Simulation summary

[MACE-MPA-0 (machine-learned potential)] Ba3ZrNb2O9 (space group P4/mmm): Voigt–Reuss–Hill shear modulus = 75.64 GPa, aggregate Young's modulus Y (VRH) = 195.0 GPa, elastic tensor component C11 = 287.8 GPa, elastic tensor component C12 = 88.47 GPa, elastic tensor component C13 = 87.97 GPa, elastic tensor component C33 = 282.4 GPa